Calculated properties

Crystal	Symmetry	System	Functional	Remark	Result
α-Al₂O₃	-	carbon interstitial (Cᵢ), charge +1, spin 1/2, about C1 symmetry, nucleus: Al with 6 O at 1.82 to 2.11 Å, 2.77 Å from the atom with the most spin	DD-PBE0 on HSE06 geometries	this charge is never the stable one	e²qQ/h of ²⁷Al 5.30 MHz; Voronoi spin population of the atom 0.007 electrons
wurtzite AlN	P63mc	vacancy of Al next to a vacancy of N, charge +3, spin 3/2, about Cs symmetry, nucleus: Al with 4 N at 1.87 to 1.89 Å, 1.89 Å from the atom with the most spin, mean of 2 alike, the lower in isotropic coupling's size of 2 such	HSE	a state with opposed spins is lower; the ground state is unsure	e²qQ/h of ²⁷Al 3.24 MHz; EFG asymmetry parameter η 0.82; Voronoi spin population of the atom 0.001 electrons; integrated s spin density inside the atomic PAW sphere -0.003 electrons; atomic p spin population ρp (PAW sphere) -0.005 electrons; d-projected spin magnetization within the atom's PAW sphere 0.004 electrons